DFT results

Sm3CuSnS7 (space group P63, #173); r2SCAN; avg. Bader charge (Sm) 1.98 e; avg. Bader charge (Cu) 0.39 e; avg. Bader charge (Sn) 1.61 e; avg. Bader charge (S) -1.13 e
YCoNi2 (space group R-3m, #166); r2SCAN; m(Ni) 0.44 μB